DFT results

r2SCAN+rVV10 predicts that the band of the O-C stretch of CH3 bonded to O (mixed with the Si-O stretch of O bonded to C and Si; 8 modes per cell) on α-cristobalite SiO$_{2}$(101) with a surface OCH$_{3}$ density of 4.9 nm⁻² (cell area 1.6 nm²) (remark: such values missed their lab check in r2SCAN+rVV10) has a harmonic wavenumber of the lowest mode in the band of 1107 cm⁻¹, a highest harmonic frequency in the band of 1139 cm⁻¹, a vibrational wavenumber (harmonic, probing field normal to the surface) of 1139 cm⁻¹ and a ν̃_harm for in-plane polarised light of 1131 cm⁻¹.
r2SCAN+rVV10 predicts that the band of the antisymmetric N-H stretch of NH2 bonded to Hf (2 modes per cell) at the reacting site after the step N-Hf(NH2)(NMe2)2* + NH3 → N-Hf(NH2)2(NMe2)* + HNMe2 (earlier: Hf(NMe2)4 binds at N-H and loses NMe2 as HNMe2, then NH3 replaces the grafted group's NMe2 with NH2, releasing HNMe2) on β-Si$_{3}$N$_{4}$(0001) with 6.0 NH$_{2}$/nm² and 6.0 NH/nm² (cell area 1.5 nm²) (remark: such values missed their lab check in r2SCAN+rVV10; the product may have lower forms) has a harmonic wavenumber of the lowest mode in the band of 3567 cm⁻¹ and a highest harmonic frequency in the band of 3598 cm⁻¹.
r2SCAN+rVV10 predicts that the band of the antisymmetric deformation of GeH3 bonded to Ge (4 modes per cell) at the reacting site after the step Ge2H6(g) → GeH3* + GeH3* (at two bonded surface atoms (bare Ge and bare Ge)) on otherwise H-passivated (110) surface of Si (cell area 1.3 nm²) (remark: the product may have lower forms) has a harmonic wavenumber of the lowest mode in the band of 868 cm⁻¹ and a highest harmonic frequency in the band of 887 cm⁻¹.